Calculated properties

When an O atom (bonded to 3 In at 2.08 to 2.20 Å) in In-Zn-O in the amorphous phase (In:Zn at. ratio 5:1) (defect-free, quenched sample 7) is calculated with r2SCAN (remark: such values missed their lab check; a learned potential made the glass), the C_Q (e²qQ/h) of ¹⁷O is 3.35 MHz and the EFG tensor asymmetry is 0.70.